Calculated properties

HfAuCuAl in F-43m, #216 / MS0 / formation energy: -0.54 eV/atom
MoNi₃ in Pm-3n, #223 / DFT (r2SCAN) (remark: without LO-TO splitting) / highest zone-center phonon: 405 cm-1
Sn2Ge3S2Te3 in Cm, +1% uniaxial strain along [100] / DFT (PBEsol) / volume: 25.4 Å³/atom
SrAl₂O₄ in C2, #5 / DFT (LDA) / formation energy: -3.40 eV/atom [observed: SrAl2O4 (SOL-A): formation enthalpy = -559.4 kcal/mol (298 K)]